First-principles data

crystal, symmetry, case, functional, remark, ΔHf [eV/atom]
monoclinic ordered HgSe0.25S0.75, "Cm, No. 8", -, LDA, doubtful: it includes the strain energy of another functional's geometry, -0.26
hexagonal Hf6VAs2, "P-62m, No. 189", -, PBEsol, -, -0.54
monoclinic MnFe3Al2B4, "Cm, No. 8", -, SevenNet-l3i5 (machine-learned potential), -, -0.46
orthorhombic Nb2IrPdSi2, "Pmc21, No. 26", -, vdW-DF3-opt1, doubtful: it includes the strain energy of another functional's geometry, -0.76
hexagonal TaMoSi, "P-62m, No. 189", -, PBEsol, -, -0.58
trigonal Ca3Cu6As3SbP2, "P31m, No. 157", -, HSE06, doubtful: it includes the strain energy of another functional's geometry, -0.42
Ti3Co2Cu3, P-62m, -, PBEsol, -, -0.23
Cu2TeCl6, R-3, "sheet, 1 layer", SevenNet-0+D3(BJ) (machine-learned potential), -, -0.58